Simulation summary

[r2SCAN ΔSCF on HSE06 geometries] SiO2 film on the Si(001) substrate, Si atom (bonded to 3 O at 1.60 to 1.61 Å and 1 Cl at 2.02 Å; bonded to the added Cl; 3.8 Å into the amorphous SiO2 from the interface) at an O dangling bond (backed by one Si) with Cl in place of the O (charge 0; 4.0 Å into the amorphous SiO2 from the interface) in a stack (remark: atoms' shifts narrowly missed their lab check; one small model of the interface; the frozen core made Si's shifts 12% too large in test molecules; includes this model's interface dipole): BE(Si 2p) − mean BE(Si 2p inside defect-free Si) = 4.15 eV